First-principles data

With RPBE//rev-vdW-DF2, we obtain for the surface reaction MoI4* + SiH3* ⟶ MoI3* + SiH3I* on the Si-terminated Mo5Si3(110) slab (remark: this method puts whole depositions too far uphill) a ΔE_r (each adsorbed species calculated separately) of -1.07 eV. Calculations on the reaction Al-O + HCl → Al-Cl + H-O of one molecule with one Al-O bond in glassy Al3O3N (for one typical Al–O bond of length 1.76 Å, Al bound to 2 O and 2 N, departing O bound to 3 Al, Al–O–Al angles of 93° and 137° to this bond) with r²SCAN+rVV10 (remark: this method missed its lab check on reaction energies; a learned potential made the glass; other bonds change too; the search is unsure in glasses with a metal; the attacked bond doesn't fully break) yield a reaction energy ΔE referenced to the isolated molecule and the bare glass, negative if favorable of 1.96 eV. Calculations on the reaction MoO2(acac)2* + O* → MoO2(CH3C(O)CHC(CH2)O)(acac)* + OH* on Mo(321) (acac: acetylacetonate) with rev-vdW-DF2 (remark: this method puts whole depositions too far uphill) yield a ΔE_r (each adsorbed species calculated separately) of -0.70 eV. Calculations on BH3(ads) → BH2(ads) + H(ads) on Me-amd-precovered (2.5 nm⁻²) Ir(111) (1.61 nm² cell, Me-amd: N,N'-dimethylacetamidinate) with rev-vdW-DF2 (remark: not checked against measurements) yield a ΔE_r (each adsorbed species calculated separately) of 0.03 eV. Calculations on the surface reaction Ti(CH3)Cl3* + SiCl3* → Ti(CH3)Cl2* + SiCl4* on an Si/Ti-terminated (131) slab of the C54 polymorph of TiSi2 (axes a < b < c) with r²SCAN+rVV10//rev-vdW-DF2 (remark: this method puts whole depositions too far uphill) yield a ΔE_r (each adsorbed species calculated separately) of 1.41 eV. Calculations on the reaction Zr(CH3O)(MeCp)* → Zr(MeCp)* + CH3O* on Al-terminated D023-ZrAl3(110) with r²SCAN+rVV10//rev-vdW-DF2 (remark: this method puts whole depositions too far uphill) yield a ΔE_r (each adsorbed species calculated separately) of -0.08 eV. Calculations on the reaction Sn-O + H2O → Sn-OH + H-O of one molecule with one Sn-O bond in glassy ZnSnO3 (one typical site: 2.03 Å bond, attacked Sn with 6 O neighbors, leaving O with 1 Zn and 2 Sn neighbors, angles to the bond 106° and 128°) with r²SCAN on r²SCAN+rVV10 geometries (remark: the same calculation in r2SCAN+rVV10 missed its lab check on reaction energies; a learned potential made the glass; other bonds change too; the search is unsure in glasses with a metal; the molecule falls apart with no barrier; the attacked bond doesn't fully break) yield a reaction energy ΔE referenced to the isolated molecule and the bare glass, negative if favorable of 0.89 eV. With rev-vdW-DF2, we obtain for the reaction SiIN(CH3)2* → SiN(CH3)2* + I* on Mo/Si-terminated tetragonal MoSi2(110) (remark: not checked against measurements; an adsorbate has partly split) a ΔE_r (each adsorbed species calculated separately) of -0.07 eV. With rev-vdW-DF2, we obtain for the reaction Ni(CO)4* → Ni(CO)3* + CO* on Al/Ni-terminated NiAl(110) (remark: this method puts whole depositions too far uphill) a ΔE_r (each adsorbed species calculated separately) of -0.43 eV. With r²SCAN+rVV10//rev-vdW-DF2, we obtain for SiH2I2(ads) → SiHI2(ads) + H(ads) on NbSi2(10-12) (Si termination, Br precoverage 6.5 nm⁻²) (lateral cell area: 1.53 nm²) (remark: not checked against measurements; the surface itself rearranges; the layer rearranges into a higher form than its reference, and a lower one may exist) a ΔE_r (each adsorbed species calculated separately) of 0.22 eV. Calculations on the AlClI* → AlI* + Cl* step on a θ-CuAl2(101) slab with mixed Al/Cu termination with r²SCAN+rVV10//rev-vdW-DF2 (remark: this method puts whole depositions too far uphill) yield a ΔE_r (each adsorbed species calculated separately) of -0.12 eV. With r²SCAN+rVV10, we obtain for the reaction Br* + H* → HBr(g) (recombinative desorption) at an adatom and the nearest rest atom (Ge-Br and Sn-H) on otherwise clean 2×2 adatom reconstruction of Ge(111) (lateral cell area of 1.66 nm²) (remark: not checked against measurements) an E_rxn to fully separated products of 1.22 eV, a ΔE(ads. products), pre-desorption reaction energy of 0.95 eV and an energy of desorption of the gaseous product of 0.27 eV. With optB88-vdW//rev-vdW-DF2, we obtain for BCl2* → BCl* + Cl* on Rh(100) (remark: not checked against measurements) a ΔE_r (each adsorbed species calculated separately) of -1.14 eV. Calculations on the etch step (*N)2(*NH)SiF + H2O(g) → (*N)2SiF(OH)···*NH2 (H2O adding across the Si-N back bond (to *NH)) on a-Si3N4 (NH2 areal density = 4.3 nm⁻², NH areal density = 4.3 nm⁻²) (Si site, starting neighbours F 1.61 Å, N 1.70 Å, N 1.78 Å, N 1.82 Å, 1.16 nm² surface cell) with rev-vdW-DF2//r²SCAN+rVV10 (remark: not checked against measurements; its edge-sharing tetrahedra may be unusually reactive; one patch of a glass that a learned potential made; one site of one small amorphous model; other bonds change too; the surface is metastable, as it has a lower form) yield a reaction energy from separated reactants to product of -2.31 eV. Calculations on the reaction Si-O + CH3OH → Si-OCH3 + H-O of one molecule with one Si-O bond in glassy Zn2SiO4 (average of 3 typical bonds) with PBE0-D3(BJ) on r²SCAN+rVV10 geometries (remark: the same calculation in r2SCAN+rVV10 missed its lab check on reaction energies; a learned potential made the glass; the search is unsure in glasses with a metal; at some sites the attacked bond doesn't fully break; at some sites it includes a lasting rearrangement of the glass) yield a reaction energy ΔE referenced to the isolated molecule and the bare glass, negative if favorable of 1.97 eV. With r²SCAN+rVV10, we obtain for the reaction Nb-O + CH3OH → Nb-OCH3 + H-O of one molecule with one Nb-O bond in amorphous Nb2O5 (lowest found in a search over such bonds) (remark: this method missed its lab check on reaction energies; a learned potential made the glass; the search is unsure in glasses with a metal; the attacked bond doesn't fully break) a reaction energy ΔE referenced to the isolated molecule and the bare glass, negative if favorable of -0.85 eV. Calculations on the reaction Ru(acac)2(CO)2* → Ru(acac)2(CO)* + CO* on Ru(10-11) (acac: acetylacetonate) with r²SCAN+rVV10//rev-vdW-DF2 (remark: this method puts whole depositions too far uphill) yield a ΔE_r (each adsorbed species calculated separately) of -0.94 eV. Calculations on the etch step (*Si)2SiBr2 + Cl(g) → (*Si)SiBr2Cl + *Si• (Cl• breaking the Si-Si back bond; once the site has reacted with 1 Br2) on silicon (100)-(2×1) with a single bromine on each dimer atom (A = 1.18 nm² per surface cell) with RPBE//r²SCAN+rVV10 (remark: not checked against measurements; includes the strain of a crowded layer; one ligand starts as a bridge to another atom; other bonds change too; without the halogen atom's spin-orbit coupling) yield a reaction energy from the separated reactants to the product of -1.40 eV. Calculations on the decomposition of chemisorbed or physisorbed SiHCl to surface-bound SiH and Cl on Si/Ti-terminated Ti5Si3(0001) with optB88-vdW//rev-vdW-DF2 (remark: not checked against measurements; the program warned about an electronic state) yield a ΔE_r (each adsorbed species calculated separately) of -1.07 eV. Calculations on the reaction SiIN(C(CH3)(NCH(CH3)2))(CH(CH3)2)* → SiN(C(CH3)(NCH(CH3)2))(CH(CH3)2)* + I* on Co/Si-terminated CoSi2(110) with r²SCAN+rVV10//rev-vdW-DF2 (remark: not checked against measurements) yield a ΔE_r (each adsorbed species calculated separately) of -1.13 eV. With r²SCAN+rVV10//rev-vdW-DF2, we obtain for the reaction SiH3Cl* → SiH3* + Cl* on Si-terminated PtSi(011) (axes b < a < c) precovered with 5.1 F per nm² (1.58 nm² cell) (remark: not checked against measurements; the surface itself rearranges; the layer rearranges into a higher form than its reference, and a lower one may exist) a ΔE_r (each adsorbed species calculated separately) of 0.09 eV. Calculations on the surface reaction Al(C2H5)2* + NiCl2* ⟶ Al(C2H5)2Cl* + NiCl* on the Al-terminated Ni2Al3(10-11) slab with optB88-vdW//rev-vdW-DF2 (remark: this method puts whole depositions too far uphill) yield a ΔE_r (each adsorbed species calculated separately) of -0.20 eV. Calculations on the ligand transfer F* + BCl3 → Cl* + BFCl2, which hands Cl to a top Hf atom (originally bonded to 6 F; already with 2 Cl in place of as many F) on HfF4(100) (1.52 nm² cell) with r²SCAN+rVV10 (remark: not checked against measurements; other bonds change too) yield an E_rxn, isolated reactants to isolated products of 0.20 eV, an energy of reaction from the isolated reactants to the adsorbed products, without desorption of -0.49 eV and a ΔE_des of the gaseous product of 0.69 eV. With rev-vdW-DF2, we obtain for the reaction Ru(dmbd)(CO)* → Ru(dmbd)* + CO* on Al/Ru-terminated RuAl(110) (dmbd: 2,3-dimethylbutadiene) (remark: this method puts whole depositions too far uphill) a ΔE_r (each adsorbed species calculated separately) of -0.13 eV.